low-density non-crystalline InGaZnO₄ (mass density 4.75 g/cm³), O atom (neighbours Ga at 1.86 Å (which has 4 O), Ga at 1.86 Å (3 O), In at 2.11 Å (5 O); 2.97 Å from the defect) at interstitial H (charge -1; as H on metal; nearest metals Ga at 1.5 Å and In at 3.3 Å) by r2SCAN (remark: not checked against measurements; a learned potential made the glass; usually not the lowest form at this charge; without the cell's charged background, about 0.2 eV higher per unit of positive charge; with the core hole its sign may differ) => initial-state O 1s core-level binding energy shift relative to the O average in the defect-free film -0.12 eV, ΔEB(O 1s, initial state) with respect to the same site in the defect-free cell -0.54 eV
non-crystalline In–Ga–Zn oxide with [In]:[Ga]:[Zn] = 2:1:1, O atom (neighbours In at 2.08 Å (which has 5 O), In at 2.16 Å (6 O), In at 2.19 Å (6 O); 2.93 Å from the defect) at an O vacancy holding one H (charge -1; as H on metal; the missing O was bonded to 1 In and 2 Ga; nearest metals Ga at 1.8 Å, In at 2.1 Å, Ga at 2.7 Å, In at 3.2 Å and Zn at 3.3 Å) by r2SCAN (remark: not checked against measurements; a learned potential made the glass; it may ionize in a larger cell; metals trap two of the electrons, and in HSE06 such forms are almost never as stable as charge +1; includes a lasting rearrangement of the glass; without the cell's charged background, about 0.2 eV higher per unit of positive charge; with the core hole its sign may differ) => initial-state O 1s core-level binding energy shift relative to the O average in the defect-free film -0.64 eV, ΔEB(O 1s, initial state) with respect to the same site in the defect-free cell -0.82 eV
amorphous In-Ga-Zn oxide (In:Ga:Zn = 1:1:2), O atom (bonded to 2 In and 2 Zn; 2.74 Å from the defect) at an O vacancy (charge +2; the missing O was bonded to 3 In and 1 Zn; nearest metals In at 2.1 Å, In at 2.2 Å, Zn at 2.4 Å, In at 2.8 Å and Zn at 3.5 Å) by r2SCAN (remark: not checked against measurements; a learned potential made the glass; includes a lasting rearrangement of the glass; without the cell's charged background, about 0.2 eV higher per unit of positive charge; with the core hole its sign may differ) => initial-state O 1s core-level binding energy shift relative to the O average in the defect-free film 0.28 eV, ΔEB(O 1s, initial state) with respect to the same site in the defect-free cell -0.12 eV